First-principles data

At the PBEsol level, the 8-formula-unit KTaO3 perovskite supercell with 6 Nb substituted for Ta (Cm (No. 8), one SQS, σij = 0) (remark: not checked against measurements; one mode may be slightly unstable) shows a lowest zone-center optical phonon (40-atom cell, no LO-TO splitting) of 75 cm-1 and a highest zone-center optical phonon (40-atom cell, no LO-TO splitting) of 895 cm-1.
At the PBEsol level, RP-phase Ba3Hf2O7 ((001) film at -2% biaxial strain, Ccce (No. 68, formerly Ccca)) (remark: not checked against measurements) shows a lowest zone-center optical phonon (24-atom cell, no LO-TO splitting) of 61 cm-1 and a highest zone-center optical phonon (24-atom cell, no LO-TO splitting) of 851 cm-1.
At the PBEsol level, TiO2:Sb (rutile, 4 Sb_Ti and 1 V_Ti in 12 formula units) (Pmm2 symmetry, lowest in energy of the configurations tested, relaxed at zero stress) (remark: not checked against measurements; the rutile cell can't hold a distortion that may lower it; its symmetry isn't settled) shows a lowest zone-center optical phonon (35-atom cell, no LO-TO splitting) of 2 cm-1 and a highest zone-center optical phonon (35-atom cell, no LO-TO splitting) of 858 cm-1.